Computed values

Crystal & Symmetry & System & Functional & Remark & Result \\
\hline
trigonal GaBP$_2$ & P3m1 & (0001) plane strained biaxially by +3.6% & LDA & - & calculated band gap 0.5 eV \\
Cr3Si-type Ti$_3$Hg & - & - & r²SCAN & doubtful: it includes the strain energy of another functional's geometry & formation energy per atom -0.1 eV per atom \\